{"formula": "RbK2H3", "sg": "Immm", "xc": "DFT (r2SCAN)", "m*_DOS (electrons) [m_0]": 1.0, "effective density of states for electrons at T = 300 K [per cm³]": 2.7e+19, "energy difference between the first and second conduction bands [eV]": 0.73, "hole effective mass [m_0]": 1.6, "mdh* [m_0]": 5.6, "300 K effective density of valence-band states NV [per cm³]": 3.3e+20}
{"formula": "RbBr2F", "sg": "P4/mmm", "xc": "r²SCAN+rVV10", "m*_DOS (electrons) [m_0]": 0.93, "effective density of states for electrons at T = 300 K [per cm³]": 2.3e+19, "energy difference between the first and second conduction bands [eV]": 3.60, "hole effective mass [m_0]": 1.7, "mdh* [m_0]": 3.9, "300 K effective density of valence-band states NV [per cm³]": 2e+20}